Simulation summary

(100)-oriented Na2Sn3O7 surface (Pnma, orthorhombic) by r2SCAN meta-GGA => surface energy 1.0 J/m2
ZnAlAsS (Pmn21) by r²SCANh => electronic permittivity 6.48, lowest optical vibration at Γ 35 cm⁻¹, highest vibration at Γ, with the longitudinal shift 422 cm⁻¹
Rb2Mn3O4 (C2/c, monoclinic) by HSE06 hybrid DFT (remark: without scattering by spins) => lattice thermal conductivity along a at 300 K by the Boltzmann equation in HSE06 1.18 W/(m K), lattice thermal conductivity along b at 300 K by the Boltzmann equation in HSE06 1.53 W/(m K), lattice thermal conductivity along c at 300 K by the Boltzmann equation in HSE06 1.95 W/(m K), mean lattice thermal conductivity with one isotope of each element at 300 K by the Boltzmann equation in HSE06 1.58 W/(m K), lattice thermal conductivity in its best direction at 300 K by the Boltzmann equation in HSE06 2.04 W/(m K)
K3Cu8Te2S4 (C2/m, monoclinic) by r²SCAN+rVV10 => bulk modulus 47 GPa
(211)-oriented Ga4SnSb2Se surface (I-4, tetragonal) by r²SCAN+rVV10 => surface energy 0.7 J/m2
Sc2O2S (P63/mmc), (10-10) surface by r2SCAN meta-GGA => surface energy 0.9 J/m2
(11-20)-oriented ScFe3Si2 surface (P6/mmm, hexagonal) by r2SCAN meta-GGA => work function 4.0 eV
LiBeSb (P63mc, hexagonal) by HSE06 hybrid DFT => calculated band gap 1.3 eV
In2GeS (I-42d) by phonons at Γ and the response to a field (r²SCAN+rVV10) => static permittivity, as AMSET was given it 16.8, polar phonon's effective energy 32 meV
Nb2SnB (P63/mmc) by Ziman's formula (on r²SCAN's electron-phonon coupling, with PBEsol's spin-orbit correction) => rise of the phonon-limited resistivity with temperature at 300 K in r2SCAN, with any correction for spin-orbit coupling 0.392 % per K
(101)-oriented SrPdIn6 surface (P4/mmm, tetragonal) by r²SCAN+rVV10 (remark: perhaps lowered by a distortion) => surface energy 0.8 J/m2
ErNi5H6 (P3m1, trigonal) by r2SCAN meta-GGA => energy of formation -0.2 eV/atom
(10-17)-oriented Ta2Cr2C3 surface (R-3m, rhombohedral) by r2SCAN meta-GGA => surface energy 1.8 J/m2
CaNd3O4Se2Br (Amm2, orthorhombic) by r²SCAN+rVV10 => shear modulus 31 GPa, Young's modulus 82 GPa
CaTaN2 (R-3m, rhombohedral) by PBEsol, Reuss's bound at 300 K => Reuss bulk modulus at 300 K by PBEsol 204.3 GPa
ScNbPd2Sn2 (R3m, rhombohedral) by r²SCAN's bands fitted to HSE06's (with spin-orbit coupling) => band gap of the bands used, in HSE06 with spin-orbit coupling 0.63 eV
V3MoO6 (R3) by r²SCAN+U with the gap of HSE06, with independent particles => film's extinction coefficient k at 193 nm 0.69, film's refractive index n at 193 nm 2.24
Ce2ThO6 (Immm) by DD-r²SCANH with spin-orbit coupling => excess of the least direct gap over the band gap by DD-r2SCANH 0.08 eV
Na3Zn2SbO6 (C2/m, monoclinic), temperature: 300, mass of: Na, mass: 6.9 by Boltzmann equation in r²SCAN, with Na's mass set to 6.9 => mean lattice thermal conductivity at 300 K by the Boltzmann equation in r2SCAN, with one element's mass changed 5.57 W/(m K), lattice thermal conductivity in its best direction at 300 K by the Boltzmann equation in r2SCAN, with one element's mass changed 6.24 W/(m K), lattice thermal conductivity in its worst direction at 300 K by the Boltzmann equation in r2SCAN, with one element's mass changed 4.49 W/(m K), ratio of the best direction's lattice thermal conductivity to the worst's at 300 K by the Boltzmann equation in r2SCAN, with one element's mass changed 1.39, mean lattice thermal conductivity with one isotope of each element at 300 K by the Boltzmann equation in r2SCAN, with one element's mass changed 5.62 W/(m K), mean width of the phonons, as a share of their frequency, at 300 K by the Boltzmann equation in r2SCAN, with one element's mass changed 3.16 %
Pd4InGe (Pnma, orthorhombic) by r2SCAN meta-GGA => spin polarisation of the current, negative for the minority spin 0.00 %, lowest plasma frequency of any direction 4.49 eV, highest plasma frequency of any direction 5.49 eV, resistivity times mean free path 14.0 10⁻¹⁶ Ω m², resistivity times mean free path, along the best axis 10.9 10⁻¹⁶ Ω m², resistivity times mean free path, along the worst axis 17.0 10⁻¹⁶ Ω m²
HfMn6Sn6 (P6/mmm), (10-11) surface by r2SCAN meta-GGA => work function 4.4 eV
AgCr2Te4 (Fd-3m, cubic) by r2SCAN meta-GGA => width of the hyperbolic range of photon energy 0.00 eV, chroma C* 4, lightness L* 64, redness a* -1, yellowness b* -4, least plasma energy over polarisations 2.63 eV
beta-bismuth arsenate by derived from AMSET without the carriers' screening of phonons (r²SCAN's bands fitted to HSE06's, with spin-orbit coupling), and from the phonons' Boltzmann equation (r²SCAN) => peak figure of merit with electrons at 900 K for the lattice scaled from 300 K 0.397
CdInAsS (R3m, rhombohedral) by r²SCANh => net moment 0.0 μB/atom
AgAl5Te8 (P-42m) by AMSET without the carriers' screening of phonons (r²SCAN's bands fitted to HSE06's, with spin-orbit coupling) => Seebeck coefficient with 10¹⁹ holes per cm³ at 600 K by AMSET 500 μV/K, rate at which polar phonons scatter holes in the pure crystal at 600 K 135.7 per ps
BiGaO3 (Pcca, orthorhombic) by G0W0 with spin-orbit coupling => calculated band gap 3.3 eV
wurtzite magnesium telluride (P63mc, hexagonal) by Boltzmann equation in r²SCAN => share of the lattice thermal conductivity that is tunnelling between modes at 300 K by the Boltzmann equation in r2SCAN 0.18 %, ratio of the best direction's lattice thermal conductivity to the worst's at 300 K by the Boltzmann equation in r2SCAN 1.22, lattice thermal conductivity in its worst direction at 300 K by the Boltzmann equation in r2SCAN 15.12 W/(m K), mean width of the phonons, as a share of their frequency, in r2SCAN at 300 K 0.9 %, mean lattice thermal conductivity at 300 K by the Boltzmann equation in r2SCAN 16.23 W/(m K)
MgZnTeSe (R3m) by r²SCAN+rVV10 => shear modulus 19 GPa, Young's modulus 50 GPa
(11-20)-oriented Ba4ZrO6 surface (R-3c, rhombohedral) by r2SCAN meta-GGA => surface energy 0.7 J/m2
Ni3Be2Si (P-3m1), gap: HSE06, wavelength: 207, period: 100, width: 30, height: 150 by Meep, on r²SCAN+rVV10 => wire-grid extinction ratio at 207 nm 24.6 dB, wire-grid transmittance at 207 nm 33 %
KNaLaNbO5 (P4/nmm, tetragonal) by HSE06 hybrid DFT (remark: without LO-TO splitting) => top optical phonon 823 cm-1
CdAlSbSe (I212121, orthorhombic), temperature: 300 by Boltzmann equation in r²SCAN+rVV10 => mean lattice thermal conductivity at 300 K by the Boltzmann equation in r2SCAN 1.73 W/(m K), lattice thermal conductivity in its worst direction at 300 K by the Boltzmann equation in r2SCAN 1.54 W/(m K), ratio of the best direction's lattice thermal conductivity to the worst's at 300 K by the Boltzmann equation in r2SCAN 1.26, mean width of the phonons, as a share of their frequency, at 300 K by the Boltzmann equation in r2SCAN 3.40 %, share of the lattice thermal conductivity that is tunnelling between modes at 300 K by the Boltzmann equation in r2SCAN 6.06 %